| formula | space group | theory | remark | result | lab value |
|---|---|---|---|---|---|
| Ra2LaMoO6 | C2/m | HSE | - | largest atomic moment 0.49 μB; magnetisation 0.00 T; lead of parallel spins over the best other order -8 meV per magnetic atom | - |
| cubic perovskite barium iridate | - | r²SCAN | - | largest atomic moment 0.33 μB; magnetisation 0.00 T; size of the spin polarisation at Fermi level 0.00 %; lead of parallel spins over the best other order -7.9 meV per magnetic atom | BaIrO3 (9R, C2/m): saturation moment per atom = 0.006 μB (single crystal, weak ferromagnetism, approximate, below Tc) |
| copper(II) oxide (CuO) | P3121 | r2SCAN+U | - | largest atomic moment 0.64 μB; magnetisation 0.00 T; lead of parallel spins over the best other order -46 meV per magnetic atom | CuO (C2/c): ordered moment = 0.65 μB (for Cu) |
| RbAgFeF6 | I-4m2 | HSE | - | largest atomic moment 4.02 μB; magnetisation 0.00 T; lead of parallel spins over the best other order -2 meV per magnetic atom | - |
| Rh2MnAl | P4/mmm | r²SCAN | - | largest atomic moment 3.97 μB; magnetisation 0.00 T; size of the spin polarisation at Fermi level 0.00 %; lead of parallel spins over the best other order -21 meV per magnetic atom | - |
| KMnMoO4F | C2/c | r²SCAN | - | largest atomic moment 4.06 μB; magnetisation 0.00 T; lead of parallel spins over the best other order -41 meV per magnetic atom | - |
| Co2VSi | P63/mmc | r²SCAN | the magnetic order is undecided | largest atomic moment 0.49 μB; magnetisation 0.00 T; size of the spin polarisation at Fermi level 0.00 %; lead of parallel spins over the best other order -3 meV per magnetic atom | - |
| LiCrHB2O6 | C2/c | r2SCAN+U | - | largest atomic moment 1.83 μB; magnetisation 0.29 T; lead of parallel spins over the best other order 4 meV per magnetic atom | - |